Simulation summary

| crystal | symmetry | system | functional | result |
|---|---|---|---|---|
| Mo3SSe2Te3 | P3m1 | - | HSE06 | density of electronic states g(E) within roughly 0.2 eV on either side of the Fermi level 0.267 states/eV per atom |
| rhombohedral Cd$_{3}$Zn$_{4}$S$_{7}$ | No. 160 | - | SevenNet-l3i5 (machine-learned potential) | bulk modulus B$_{0}$ 62 GPa |
| rhombohedral CdY$_{2}$SiO$_{6}$ | No. 148 | - | GGA-PBEsol | static dielectric constant 17.4 |
| tetragonal AgCuPS$_{4}$ | No. 82 | biaxially strained by -1.5% in the (001) plane | LDA | cell volume per atom 20.0 Å³ per atom |
| hexagonal TaRh$_{3}$ | No. 194 | - | GGA-PBEsol | density of electronic states g(E) within roughly 0.2 eV on either side of the Fermi level 0.646 states/eV per atom |
| tetragonal Ba$_{3}$Hf$_{2}$O$_{7}$ | No. 139 | biaxially strained by -1.5% in the (100) plane | GGA-PBEsol | cell volume per atom 15.2 Å³ per atom |
| monoclinic AsNS$_{2}$F$_{6}$ | No. 12 | - | optB88-vdW | frequency of the lowest Γ-point optical mode (negative values denote imaginary frequencies) 72.34 cm⁻¹ |
| SiCN2 | Pmn21 | +3% biaxial strain in the (001) plane, other dimensions held | r²SCAN | frequency of the lowest Γ-point optical mode (negative values denote imaginary frequencies) 120.6 cm⁻¹; average electronic part of the relative permittivity 5.243; polarization-averaged long-wavelength refractive index 2.290 |
| Hf2ZrS2Se4 | C2/m | - | r2SCAN+D3(BJ) | lattice constant a 13.87 Å; lattice parameter b 3.721 Å; c-axis lattice parameter 8.850 Å; mass density 6.250 g/cm^3; nearest-neighbor distance averaged over all atoms 2.613 Å; angle β between the conventional lattice vectors a and c 105.6 degrees |
| tetragonal MoPd$_{3}$ | No. 139 | - | r²SCAN | single-crystal elastic constant C13 180.4 GPa; single-crystal elastic constant C33 321.3 GPa; single-crystal elastic constant C44 127.2 GPa; Poisson's ratio (Hill) 0.319; v$_{L}$ (polycrystal) 5.542 km s⁻¹; polycrystalline transverse sound velocity 2.858 km s⁻¹ |
| tetragonal MoTi$_{8}$ | No. 139 | - | HSE06 | formation energy per atom 0.12 eV atom⁻¹ |
| CaPt2GaSi | I4mm | - | GGA-PBEsol | frequency of the lowest Γ-point optical mode (negative values denote imaginary frequencies) 84.93 cm⁻¹ |
| monoclinic ScBi$_{3}$Se$_{4}$Te$_{2}$ | No. 8 | - | r2SCAN+D3(BJ) | cell volume per atom 30.0 Å³ per atom |
| tetragonal BaAu$_{2}$O$_{4}$ | No. 88 | [001] axis strained uniaxially by +1.2% | GGA-PBEsol | frequency of the lowest Γ-point optical mode (negative values denote imaginary frequencies) 85.50 cm⁻¹; average electronic part of the relative permittivity 6.389; polarization-averaged long-wavelength refractive index 2.528 |
| cubic CdY$_{3}$C | No. 221 | - | r²SCAN | formation energy per atom -0.47 eV atom⁻¹ |
| rhombohedral RbBiIn$_{2}$Cl$_{6}$ | No. 146 | - | SevenNet-l3i5 (machine-learned potential) | formation energy per atom -1.18 eV atom⁻¹ |
| trigonal W$_{2}$MoSi$_{2}$C$_{5}$ | No. 156 | - | GGA-PBEsol | frequency of the lowest Γ-point optical mode (negative values denote imaginary frequencies) 46.74 cm⁻¹ |
| monoclinic RbSnInBr$_{4}$Cl$_{2}$ | No. 5 | biaxially strained by -1.6% in the (001) plane | r2SCANh | calculated minimum vertical band gap 3.340 eV |
| orthorhombic AuS$_{2}$I | No. 20 | - | HSE06+D3 | cell volume per atom 29.6 Å³ per atom |
| orthorhombic TiCuZnGa | No. 47 | constrained to the TiAuZnGa lattice | GGA-PBEsol | e-ph coupling constant 0.538; 300 K electron mean free path 3.892 nm |
| tetragonal RuPdGa$_{2}$ | No. 123 | - | PET-MAD-S 1.6 (machine-learned potential) | bulk modulus B$_{0}$ 185 GPa |
| ScIn2Al | P4/mmm | - | GGA-PBEsol | resistivity ρ at 300 K 12.0 micro-ohm cm |
| tetragonal Lu$_{4}$Ir$_{2}$AgAuC$_{2}$ | No. 139 | applied [100]–[001] shear of +3.38% | GGA-PBEsol | density of electronic states g(E) within roughly 0.2 eV on either side of the Fermi level 0.276 states/eV per atom; strain energy 3.046 meV/atom; σ$_{shear}$ 1.648 GPa |
| trigonal Na$_{2}$SnAs$_{2}$ | No. 164 | - | GGA-PBEsol | cell volume per atom 24.1 Å³ per atom |